Computed values

* alpha-calcium: DFT-PBEsol (remark: not checked against measurements) SF, summed over both spins 24.3 Å⁻², average Fermi velocity 4.21 ×10⁵ m/s, Fermi-level DOS per atom 1.62 states/(eV atom)
* cubic LiPtGa₂ in Fm3̄m: TASK (remark: not checked against measurements) SF, summed over both spins 29.0 Å⁻², average Fermi velocity 12.5 ×10⁵ m/s, Fermi-level DOS per atom 0.229 states/(eV atom)
* orthorhombic ScGe (scandium monogermanide) in Cmcm: RPBE (remark: not checked against measurements) SF, summed over both spins 18.9 Å⁻², average Fermi velocity 4.66 ×10⁵ m/s, Fermi-level DOS per atom 0.529 states/(eV atom)
* CrB-type tantalum monoboride: hybrid DFT (HSE06) (remark: not checked against measurements) SF, summed over both spins 20.8 Å⁻², average Fermi velocity 8.72 ×10⁵ m/s, Fermi-level DOS per atom 0.177 states/(eV atom)
* face-centered cubic lithium metal: DFT-PBEsol (remark: not checked against measurements) SF, summed over both spins 32.5 Å⁻², average Fermi velocity 8.48 ×10⁵ m/s, Fermi-level DOS per atom 0.519 states/(eV atom)
* half-Heusler MgPdSb: hybrid DFT (HSE06) (remark: not checked against measurements) SF, summed over both spins 26.8 Å⁻², average Fermi velocity 10.3 ×10⁵ m/s, Fermi-level DOS per atom 0.355 states/(eV atom)
* tetragonal CaCo₂Si₂ in I4/mmm: TASK (remark: not checked against measurements) SF, summed over both spins 19.2 Å⁻², average Fermi velocity 5.87 ×10⁵ m/s, Fermi-level DOS per atom 0.314 states/(eV atom)
* cubic Laves phase MgCu₂: r2SCAN + SOC (remark: not checked against measurements) SF, summed over both spins 37.9 Å⁻², average Fermi velocity 9.71 ×10⁵ m/s, Fermi-level DOS per atom 0.375 states/(eV atom)
* orthorhombic Al₂NiSc in Cmcm: DFT (r2SCAN) (remark: not checked against measurements) SF, summed over both spins 19.2 Å⁻², average Fermi velocity 5.39 ×10⁵ m/s, Fermi-level DOS per atom 0.400 states/(eV atom)
* hexagonal LuPdAl in P6̄2m: r2SCAN + SOC (remark: not checked against measurements; the lattice has imaginary phonons at 295 K in one or more functionals) SF, summed over both spins 24.5 Å⁻², average Fermi velocity 5.62 ×10⁵ m/s, Fermi-level DOS per atom 0.569 states/(eV atom)
* 6R-calcium disilicide: r2SCAN + SOC (remark: not checked against measurements) SF, summed over both spins 6.73 Å⁻², average Fermi velocity 6.51 ×10⁵ m/s, Fermi-level DOS per atom 0.149 states/(eV atom)
* LiNi2Sn in Fm-3m: TASK (remark: not checked against measurements; the lattice has imaginary phonons at 295 K in one or more functionals) SF, summed over both spins 41.7 Å⁻², average Fermi velocity 6.65 ×10⁵ m/s, Fermi-level DOS per atom 0.541 states/(eV atom)
* C40 tantalum disilicide: DFT-PBEsol (remark: not checked against measurements) SF, summed over both spins 15.8 Å⁻², average Fermi velocity 4.94 ×10⁵ m/s, Fermi-level DOS per atom 0.344 states/(eV atom)
* epsilon-NiIn in P6/mmm: r2SCAN + SOC (remark: not checked against measurements) SF, summed over both spins 22.9 Å⁻², average Fermi velocity 7.10 ×10⁵ m/s, Fermi-level DOS per atom 0.413 states/(eV atom)
* MnP-type NiSi in Pnma: r2SCAN + SOC (remark: not checked against measurements) SF, summed over both spins 24.3 Å⁻², average Fermi velocity 7.53 ×10⁵ m/s, Fermi-level DOS per atom 0.248 states/(eV atom)
* V3PN in Cmcm: TASK (remark: not checked against measurements) SF, summed over both spins 26.5 Å⁻², average Fermi velocity 3.30 ×10⁵ m/s, Fermi-level DOS per atom 0.604 states/(eV atom)
* RuSb in Pnma: hybrid DFT (HSE06) (remark: not checked against measurements; this method has a lower state, which isn't used) SF, summed over both spins 23.0 Å⁻², average Fermi velocity 4.63 ×10⁵ m/s, Fermi-level DOS per atom 0.676 states/(eV atom)
* Li2Pt in P6/mmm: DFT-PBEsol (remark: not checked against measurements; the lattice has imaginary phonons at 295 K in one or more functionals) SF, summed over both spins 23.4 Å⁻², average Fermi velocity 9.07 ×10⁵ m/s, Fermi-level DOS per atom 0.236 states/(eV atom)
* CsCl-type TiRe: RPBE (remark: not checked against measurements) SF, summed over both spins 47.7 Å⁻², average Fermi velocity 7.31 ×10⁵ m/s, Fermi-level DOS per atom 0.764 states/(eV atom)
* tetragonal YNi₂Si₂ in I4/mmm: LAK (remark: not checked against measurements) SF, summed over both spins 29.3 Å⁻², average Fermi velocity 5.33 ×10⁵ m/s, Fermi-level DOS per atom 0.635 states/(eV atom)
* CaPd5 in P6/mmm: TASK (remark: not checked against measurements) SF, summed over both spins 31.1 Å⁻², average Fermi velocity 5.13 ×10⁵ m/s, Fermi-level DOS per atom 0.826 states/(eV atom)
* A15 Mo₃Al in Pm3̄n: TASK (remark: not checked against measurements) SF, summed over both spins 21.0 Å⁻², average Fermi velocity 5.54 ×10⁵ m/s, Fermi-level DOS per atom 0.384 states/(eV atom)
* CrB-type ZrAl in Cmcm: TASK (remark: not checked against measurements) SF, summed over both spins 23.2 Å⁻², average Fermi velocity 5.88 ×10⁵ m/s, Fermi-level DOS per atom 0.522 states/(eV atom)
* trigonal Ta₂N (ditantalum nitride) in P3̄m1: RPBE (remark: not checked against measurements) SF, summed over both spins 29.9 Å⁻², average Fermi velocity 7.49 ×10⁵ m/s, Fermi-level DOS per atom 0.381 states/(eV atom)